Simulation summary

Task: estimate the PBE0-D3(BJ) on r2SCAN+rVV10 geometries result for the reaction Si-O + HBr → Si-Br + H-O of one molecule with one Si-O bond in amorphous organosilicate dielectric (SiCOH) with a CH2 bridge fraction of 0.25 (model composition Si32C16O48H32) (search over bonds of this kind, lowest result) (remark: the same calculation in r2SCAN+rVV10 missed its lab check on reaction energies; the glass is a bond-switching model).
Answer: Δ_rE relative to the infinitely separated molecule and glass, negative if exoergic -0.07 eV

Q: What does rev-vdW-DF2 give for the reaction Mo(CH2CHCH2)Cp(CO)* → Mo(CH2CHCH2)(CO)* + (Cp)* on Mo(321) (remark: this method puts whole depositions too far uphill)?
A: The surface reaction energy ΔE, each adsorbate in its own cell is -0.75 eV.

Task: estimate the optB88-vdW//rev-vdW-DF2 result for SiH2CH2CHCH2* dissociation into CH2CHCH2* and SiH2* on the Co/Si-terminated CoSi2(110) surface (remark: not checked against measurements).
Answer: surface reaction energy ΔE, each adsorbate in its own cell 0.59 eV

Q: What does r2SCAN on r2SCAN+rVV10 geometries give for the reaction Si-O + HBr → Si-Br + H-O of one molecule with one Si-O bond in PSG with a cation fraction P/(P + Si) of 1/9 (model Si32P4O74) (mean from a sample of 3 typical bonds) (remark: the same calculation in r2SCAN+rVV10 missed its lab check on reaction energies; the glass is a bond-switching model; at some sites the attacked bond doesn't fully break)?
A: The Δ_rE relative to the infinitely separated molecule and glass, negative if exoergic is 1.41 eV.

Task: estimate the r2SCAN+rVV10//rev-vdW-DF2 result for the reaction Rh(EtCp)(CO)2* + O* → Rh(CO)2* + cyclo[C(CH2CH3)(O)CHCHCHCH]* on Rh(111) (remark: this method puts whole depositions too far uphill; the slab's lower magnetic state isn't used).
Answer: surface reaction energy ΔE, each adsorbate in its own cell 0.21 eV

Q: What does optB88-vdW//r2SCAN+rVV10 give for the reaction O-H* + HfCl4 → O-HfCl3* + HCl at a full inhibitor layer of acetylacetone (enol) (bound by Hacac + OH* → C5H7O2* + H2O; 3.3 per nm²) on amorphous HfO2 with 6.7 OH/nm² (A = 1.19 nm² per cell) (remark: not checked against measurements; one patch of a glass that a learned potential made)?
A: The energy change of reaction from isolated reactants to adsorbed products is -0.49 eV and the energy of the separated products relative to the separated reactants is 0.02 eV.

Q: What does r2SCAN+rVV10 give for the etch step (*Si)2SiF2 + H2O2(g) → (*Si)SiF2(OH) + *Si(OH) (H2O2 breaking the Si-Si back bond; once the site has reacted with 1 HF) on Si(111):H with one H per top Si (surface area of 1.15 nm² per cell) (remark: not checked against measurements)?
A: The energy of reaction, separated reactants to product is -4.81 eV.

Task: estimate the RPBE//rev-vdW-DF2 result for the reaction ring-C6* → chain-C6* on Si-terminated C54-TiSi2(111) (chain-C6: a chain of bare carbon atoms, ring-C6: a ring of bare carbon atoms) (remark: not checked against measurements; the surface itself rearranges).
Answer: surface reaction energy ΔE, each adsorbate in its own cell -0.87 eV

Q: What does HSE06-D3(BJ)//r2SCAN+rVV10 give for the reaction SnH4(g) → SnH3* + H* (dissociative adsorption) at neighbouring atoms of two dimers in one row (bare Ge and bare Ge) on clean Si(001)-2x1 (A = 2.36 nm² per surface cell) (remark: not checked against measurements; a state with two lone dangling bonds may have a lower, spin-polarized form)?
A: The product energy referenced to the separated reactants is -1.95 eV.

Q: What does RPBE//rev-vdW-DF2 give for the reaction CHCHC(CHC)CHC* → CCHC(CHC)CHC* + H* on Ni(111) (remark: not checked against measurements)?
A: The surface reaction energy ΔE, each adsorbate in its own cell is 0.06 eV.

Q: What does rev-vdW-DF2 give for CH3CH(CH3)OH* → CH3CH(CH3)O* + H* on Cu(111) (remark: not checked against measurements)?
A: The surface reaction energy ΔE, each adsorbate in its own cell is -0.13 eV.

Task: estimate the RPBE//rev-vdW-DF2 result for the reaction star-C4* → CCC* + C* on Si-terminated IrSi(011) (axes b < a < c) (star-C4: three bare carbon atoms around a fourth) (remark: not checked against measurements).
Answer: surface reaction energy ΔE, each adsorbate in its own cell 0.30 eV